DFT results

HISS predicts that a regular Si-O bond near the interface of nitrided SiO2 on Si(001) (0.9 Å into the amorphous SiO2 from interface 1, total charge 0, reaction: among the atoms of Si-O + HF, a step that breaks F-H and forms Si-F and O-H) (remark: one path at one site in one model; a more direct path may be much lower; not checked against measurements) has a forward barrier of 1.74 eV and a reverse barrier of 0.63 eV.